First-principles data

1. NH2/NH-terminated amorphous Si3N4 (4.3 NH2/nm², 4.3 NH/nm²), reaction RuO4 → RuO4* (in which the surface's Si-N bond parts) at a full inhibitor layer of acetic acid (bound by AcOH + NH2* → C2H3O2* + NH3; 4.3 per nm²), 1.16 nm² supercell, gas pressure 10 Pa: transition-state theory on rev-vdW-DF2//r²SCAN+rVV10 (remark: not checked against measurements; from a constrained structure, not a true saddle; its edge-sharing tetrahedra may be unusually reactive; its electronic state is in doubt; one patch of a glass that a learned potential made; the final products' energy is unknown; the slab has a lower form; with estimated vibrations) lg(r_net / s⁻¹) per site, competing pathways excluded, T = 150 °C -45.1, lg(r_net / s⁻¹) per site, competing pathways excluded, T = 250 °C -36.3, lg(r_net / s⁻¹) per site, competing pathways excluded, T = 350 °C -30.3
2. α-cristobalite SiO2(101) with 4.9 single silanols per nm², etch step (*NH)(*O)2SiF + HF(g) + NH3(g) → (*NH)(*O)SiF2 + *OH + NH3(g) (HF breaking the Si-O back bond, with NH3 as the proton's relay; NH in place of one of the site's O neighbours), 1.63 nm² cell: RPBE//r²SCAN+rVV10 (remark: r2SCAN+rVV10 missed its lab check on barriers; a barrierless path may exist; a lower adsorbed state, with the proton already passed, may exist; the saddle may be that of another motion) E_act (adsorbed reactants → TS) 1.26 eV
3. excess Cs atom in non-crystalline Si3N4, charge +1 e, most stable site in each amorphous cell, cell-averaged: DFT-r2SCAN (remark: this method missed its lab check; a learned potential made the glass; the guest binds to a flaw of the glass in some cells) separation of the cesium atom from its closest neighbor 2.68 Å
4. thermal ALD of Mo on Mo(110) using Mo(CH2CHCHCH2)3 and O2, doses: 10 Pa for 2 s then 100 Pa for 10 s, with 5 s purges: a mean-field microkinetic model on RPBE//rev-vdW-DF2 (worse than guessing on published processes) (remark: this model missed its lab check; depends on steps whose barriers are unknown; the precursor already loosens a ligand as it lands; the model has no sink for the precursor's carbon, so any that stays limits growth; no sign that the precursor is stable; saturation is unsure, as dense layers rebuild the surface) maximum ALD window temperature in a 50–400 °C scan 400 °C
5. reaction CH3CHCH3(a) → CH3CHCH2(a) + H(a) on Al-terminated γ-TiAl(110): RPBE//rev-vdW-DF2 (remark: not checked against measurements) reaction energy for separately adsorbed reactants and products 0.10 eV
6. interstitial Sn solute atom in hydrogenated amorphous silicon carbonitride SiCN:H (39% H), charge +1 e, most stable site in each amorphous cell, cell-averaged: DFT-r2SCAN (remark: the glass is a bond-switching model) Bader charge of Sn 0.72 e, spin moment of the whole cell (N↑ − N↓) 1 μ_B
7. isolated system of two neutral rhodium atoms, energetically lowest electronic state obtained: scalar-relativistic r²SCAN energy separation of the two lowest-lying electronic configurations found at an internuclear distance of 0.9 Å 0.33 eV, energy separation of the two lowest-lying electronic configurations found at an internuclear distance of 1 Å 0.08 eV, energy separation of the two lowest-lying electronic configurations found at an internuclear distance of 1.1 Å 0.23 eV, energy separation of the two lowest-lying electronic configurations found at an internuclear distance of 1.2 Å 0.14 eV, energy separation of the two lowest-lying electronic configurations found at an internuclear distance of 1.3 Å 0.17 eV, energy separation of the two lowest-lying electronic configurations found at an internuclear distance of 1.4 Å 0.35 eV
8. gas-phase dissociation CoCl2(NCMe)⁻ (in loosely held pieces) → CoCl(NCMe)⁻ (rearranged) + Cl, NCMe: acetonitrile: ωB97M-V//ωB97X-D3(BJ) (remark: not checked against measurements; a ground state's spin is unsure) fragmentation energy at 0 K 4.88 eV
9. amorphous In-Ga-Zn oxide (In:Ga:Zn = 1:1:2), Ga atom (bonded to 4 O; 3.28 Å from the defect) at interstitial H (charge -1; as a hydroxyl; nearest metals Ga at 2.4 Å, In at 2.6 Å, Zn at 2.9 Å, Ga at 3.1 Å and Ga at 3.3 Å): HSE06 on r²SCAN geometries (remark: such values missed their lab check; a learned potential made the glass; metals trap two of the electrons, and in HSE06 such forms are almost never as stable as charge +1; includes a lasting rearrangement of the glass) ⁷¹Ga quadrupole coupling constant (C_Q) -13.4 MHz
10. P21/c-HfO2, coherent with the (001) plane of the polar phase at +3% biaxial strain, in its own most stable orientation: DFT (LDA) (remark: not checked against measurements) mean static relative permittivity at constant strain 17.8, εzz(0) at fixed strain, z along the film normal, long and twofold axes perpendicular to z 19.9, mean electronic dielectric constant 4.96, smallest principal static relative permittivity, strain-clamped 15.0, middle principal static relative permittivity at fixed strain 18.3, largest principal static dielectric constant at fixed strain 20.0
11. gas-phase dissociative electron attachment e⁻ + SeCl(NMe2) → Se(NMe2) + Cl⁻: PBE0-D3(BJ)//ωB97X-D3(BJ) (remark: not checked against measurements) thermodynamic energy threshold E_thr at 0 K -0.95 eV
12. hydroxylated m-ZrO2(-111) with 4.5 bridging OH/nm², H2O adsorbed on a full inhibitor layer of (dimethylamino)trimethylsilane (bound by SiMe3(NMe2) + H* → SiC3H9* + C2H7N; 3.0 per nm²), A = 1.33 nm² per cell: transition-state theory on r²SCAN+rVV10 (remark: this method missed its lab check on layers' densities and losses) Arrhenius activation energy for molecular desorption (250 °C) 0.79 eV, log10 of the prefactor of molecular desorption in s⁻¹ at 250 °C 16.6, log10(k_des/s⁻¹) for molecular desorption at 150 °C 7.2, log10(k_des/s⁻¹) for molecular desorption at 250 °C 9.0, log10(k_des/s⁻¹) for molecular desorption at 350 °C 10.2, log10(k_des/s⁻¹) for molecular desorption at 450 °C 11.1